Simulation summary

compound & symmetry & case & theory & remark & smallest-magnitude principal value of the ¹³C hyperfine tensor [MHz] & principal ¹³C hyperfine coupling constant of intermediate magnitude [MHz] & largest-magnitude principal component of the carbon-13 HFC tensor [MHz] & core spin-polarisation contribution to the ¹³C Fermi contact term [MHz] \\
\hline
4H-SiC & P63mc & Be on Si's site next to Mg on Si's site, 4H polytype, charge -1, spin 1/2, on the hexagonal site of Si and the hexagonal site of Si, about C1 symmetry, nucleus: C with 3 Si at 1.83 to 1.85 Å and 1 Mg at 2.12 Å, 3.38 Å from the atom with the most spin & DFT-HSE06 & may be spin-contaminated & 7.49 & 8.67 & 50.0 & -16.4 \\
C & Fd-3m & Pd on C's site, charge -2, spin 1, about C3v symmetry, nucleus: C with 4 C at 1.47 to 1.56 Å, 2.66 Å from the atom with the most spin, mean of 3 alike & DFT-HSE06 & - & -5.37 & -6.53 & -6.94 & 0.86 \\